Lu<sub>2</sub>ZnNi<sub>2</sub> (space group Immm, orthorhombic), -3% [100] uniaxial strain by r2SCAN -> calculated bandgap 0.0 eV
ZrGeO<sub>4</sub> (space group I4<sub>1</sub>/a, tetragonal), -1.5% equibiaxial strain in (001) by HSE06 -> calculated minimum direct band gap 6.253 eV, ΔE vs. the undeformed cell 7.610 meV/atom, average in-plane stress (tensile positive) -7.679 GPa
CsNiRhCl6 (space group P-31m) by r2SCAN -> magnetic moment 0.2 μB/atom
ordered In<sub>0.75</sub>Ga<sub>0.25</sub>Se (space group P3m1, trigonal) by r²SCAN+D3(BJ) -> cell volume per atom 28 Å³ per atom
Sr2Bi2Se7 (space group Imma) by PBEsol -> formation energy -0.8 eV/atom
Mn<sub>5</sub>Ge<sub>2</sub> (space group C2/c, monoclinic) by PBEsol (remark: doubtful) -> average DOS within approximately ±0.4 eV of the Fermi level 1.053 states/eV per atom, spin polarisation near the Fermi level -7.84 %, largest local spin magnetic moment μ<sub>spin</sub> 1.815 μB; vs lab value: Mn5Ge2 (κ): ordered moment = 2.18 μB (for Mn, first Mn sublattice)
Pt<sub>6</sub>GaGe (space group I-42m, tetragonal), -0.8% equibiaxial strain in (001) by r2SCAN -> cell volume per atom 15 Å³ per atom
Li<sub>2</sub>BaSiO<sub>4</sub> (space group I-42m, tetragonal), +2% equibiaxial strain in (100) by rigid-ion Morse (force field) -> ΔE vs. the undeformed cell 3.278 meV/atom, average in-plane stress (tensile positive) 2.019 GPa
NaH2I (space group P21/m) by LDA (remark: without LO-TO splitting) -> highest phonon wavenumber at q = 0 (without LO–TO splitting) 3960 1/cm
Li2CaAg2P2 (space group R-3m) by PET-OMAD-S (machine-learned potential) -> formation energy -0.6 eV/atom
Zr3GeO8 (space group I-42m), at 4.5 GPa by HSE06 -> calculated bandgap 5.8 eV
RuGe<sub>2</sub> (space group P4/mmm, tetragonal) by MACE-MPA-0 (machine-learned potential) -> K<sub>0</sub> 147 GPa